r2SCAN+rVV10 run on Hf2TiGeO8 (I-4) finished: E_f = -3.27 eV per atom
r2SCAN run on PdAgPb2Bi2 (F222) finished: mean atomic volume = 25.2 Å³ per atom
r2SCAN+rVV10 run on ZrBeB (P-6m2) finished: mean atomic volume = 11.7 Å³ per atom
r2SCAN run on FeRuOs4 (P-6m2) finished: largest atom-resolved magnetic moment = 2.74 μB, saturation magnetisation μ_0M_s = 0.00 T, absolute value of the spin polarization at EF = 0.0 %, lowest energy among non-FM spin configurations, referenced to FM = -158 meV per magnetic atom
r2SCAN+rVV10 run on Hg3Nb2O2F8 (Cm) finished: computed bandgap = 1.56 eV
LDA run on NaCa2N (P-3m1) finished: E_f = -0.75 eV per atom
Boltzmann equation in r2SCAN run on Ba2Pt3O8 (R-3m) finished: proportion of κL due to wave-like phonon tunnelling at 300 K (Boltzmann equation, r2SCAN) = 2 %, lattice thermal conductivity (κxx + κyy + κzz)/3 at 300 K (r2SCAN, BTE) = 12.17 W m⁻¹ K⁻¹
PBEsol run on B20 AuBe finished: ρ(300 K) = 22.9 micro-ohm cm